Simulation summary

compound  space group  functional  remark  energy of mixing from AlAs and AlP in the F-43m structure [meV/atom]
Al2AsP  P-4m2  MACE-MPA-0 (machine-learned potential)  -  6.769
Al4AsP3  P-43m  PBE  doubtful: it includes the strain energy of another functional's geometry  6.992